DFT results

Formula & Symmetry & Functional & Remark & ΔH_mix relative to FeCo2Ga (Fm-3m) and FeCo2In (Fm-3m) [meV/atom] \\
\hline
Co4Fe2GaIn & P4/mmm, #123 & DFT-LDA & doubtful: it includes the strain energy of another functional's geometry & 8.444 \\